Calculated properties

crystal  case  method  mean length of its Mo-Mo bonds to the surface (before the kick) [Å]  length of its F-Mo bond to the surface (before the kick) [Å]  Mo-F bond length within the group (before the kick) [Å]  total Bader charge of the group (before the kick) [e]  Bader charge of the kicked Mo (before the kick) [e]  mean Bader charge of the Mo bonded to it (before the kick) [e]
(100) surface of molybdenum, initially bare, with 1.3 fluorine atoms added per square nanometer  recoil ejection of MoF from the surface, kick along the outward normal to the group MoF as a whole with ligands that it shared with its neighbours, which has 9 Mo-Mo and 1 F-Mo bonds to the surface and whose Mo lies 1.69 Å below the highest atom, 0.79 nm² cell at 0 K  DFT-r2SCAN  2.96  2.14  2.14  -0.44  0.26  0.02